First-principles data

- ReNiSn (space group P-43m), at 5 GPa: DFT (PBEsol) average volume per atom 16.0 A^3/atom
- Pt6GaGe (space group I-42m), (001) in-plane biaxial strain of -1.6%: r2SCAN meta-GGA average DOS within approximately ±0.2 eV of the Fermi level 0.554 states/eV per atom, strain energy Es 5.611 meV atom⁻¹, half-trace of the in-plane stress tensor (compression negative) -3.829 GPa